NaMnO2 (P2/c), neutral Mn vacancy, 32-atom cell, from the pure elements
functional: r²SCAN
remark: doubtful: it includes the strain energy of another functional's geometry
E_form: 5.77 eV

C15 CaAl2 (Fd-3m), N(i)[0] defect, 24-atom supercell, Ca-rich conditions
functional: r²SCAN
remark: doubtful
E_form: -0.90 eV

GeSiCSn (P3m1), Sn(Ge)[0] defect, 36-atom cell, μ_i = μ_i(pure element)
functional: GGA-PBE
E_form: 0.96 eV

MgAg6Cl8 (Fm-3m), V(Cl)[0] defect (6-fold site), 30-atom cell, μ_i = μ_i(pure element)
functional: GGA-PBEsol
E_form: 1.43 eV

15R-SiC (R3m), C(i)[0] defect, 40-atom supercell, Si-rich conditions
functional: PET-OMat-S (machine-learned potential)
E_form: 6.36 eV

ordered GaSe0.875S0.125 (P1), V(Se)[0] defect (site 6 of 7), 32-atom cell, μ_i = μ_i(pure element)
functional: PET-OMat-S+D3(BJ) (machine-learned potential)
E_form: 2.82 eV

Ta2W2CN (P2/m), Ta(i)[0] defect, 24-atom cell, μ_i = μ_i(pure element)
functional: MACE-MPA-0 (machine-learned potential)
E_form: 7.04 eV

ordered Si2.5Ge0.5N4 (Pm), Ge(i)[0] defect, 28-atom cell, μ_i = μ_i(pure element)
functional: DFT-LDA
remark: doubtful: it includes the strain energy of another functional's geometry
E_form: 5.07 eV

HfTi2ZrS8 (P2/m), neutral S vacancy (next to 2 Hf and 1 Ti), 24-atom cell, from the pure elements
functional: MACE-MPA-0+D3(BJ) (machine-learned potential)
E_form: 3.32 eV

In3AsSb2 (Imm2), neutral In interstitial, under -0.75% of biaxial strain in the (100) plane ({110} on the underlying cubic axes), 30-atom cell, from the pure elements
functional: AM05
remark: doubtful: it includes the strain energy of another functional's geometry
E_form: 1.53 eV

LaPd5 (P6/mmm), V(La)[0] defect, 36-atom supercell, Pd-rich conditions
functional: PET-OMat-S (machine-learned potential)
E_form: 2.14 eV

ordered Cd0.25Hg0.75Te (Pmm2), Cd(Hg)[0] defect (site 1 of 4), 32-atom cell, μ_i = μ_i(pure element)
functional: r²SCAN+rVV10+SOC
remark: doubtful: it includes the strain energy of another functional's geometry
E_form: -0.62 eV

SnPt2S3Se3, V(S)[0] defect (site 3 of 3) in a sheet, 27-atom cell, μ_i = μ_i(pure element)
functional: PET-MAD-S 1.6 (machine-learned potential)
E_form: 1.89 eV

SnSiGeO6 (P1), V(O)[0] defect (site 5 of 6), 27-atom cell, μ_i = μ_i(pure element)
functional: TPSS
remark: doubtful: it includes the strain energy of another functional's geometry
E_form: 2.47 eV

rock-salt VC (Fm-3m), neutral H interstitial, 32-atom cell, C-rich
functional: GGA-PBEsol
E_form: 1.49 eV

ordered Mg0.2Zn0.8S0.8Se0.2 (Cm), V(Zn)[0] defect (site 4 of 4), 30-atom cell, μ_i = μ_i(pure element)
functional: DFT-LDA
remark: doubtful: it includes the strain energy of another functional's geometry
E_form: 4.17 eV